DFT results

[AM05] YAu2As2 (P-3m1): DOS within ~0.2 eV of EF = 0.275 states/eV per atom
[PBEsol] ZrTiIr (Imma): DOS within ~0.2 eV of EF = 0.801 states/eV per atom, Voigt–Reuss–Hill shear modulus = 79.91 GPa, isotropic Young's modulus in the Voigt–Reuss–Hill (VRH) scheme = 210.2 GPa, direction-averaged Drude plasma frequency = 3.602 eV, ρ0λ averaged over transport directions = 12.94 10⁻¹⁶ Ω m², νH = 0.315
[r2SCAN] ordered CdSe0.5Te0.5 (R-3m): DOS within ~0.2 eV of EF = 0.245 states/eV per atom, mean carrier speed at the Fermi energy = 4.049 10⁵ m/s
[PBEsol] Co2NiAl3 (C2/m), -1.5% biaxial strain in the (001) plane: DOS within ~0.2 eV of EF = 0.423 states/eV per atom, E_strained − E_unstrained = 4.567 meV/atom, average in-plane stress (tensile positive) = -4.204 GPa